Simulation summary

a-InGaZnO4 at a low density of 5.24 g/cm³, O atom (bonded to 1 In, 1 Ga and 1 Zn; 3.00 Å from the defect) at an O vacancy (charge +2; the missing O was bonded to 1 In, 1 Ga and 1 Zn; nearest metals Zn at 2.2 Å, Ga at 3.0 Å, Zn at 3.4 Å, In at 3.4 Å and Zn at 3.4 Å) by r²SCAN (remark: not checked against measurements; a learned potential made the glass; the structure isn't a minimum in HSE06; includes a lasting rearrangement of the glass; without the cell's charged background, about 0.2 eV higher per unit of positive charge; with the core hole its sign may differ) -> initial-state O 1s binding-energy shift (relative to its element's mean in the defect-free film) -0.14 eV, initial-state O 1s binding-energy shift (relative to the same atom without the defect) 0.14 eV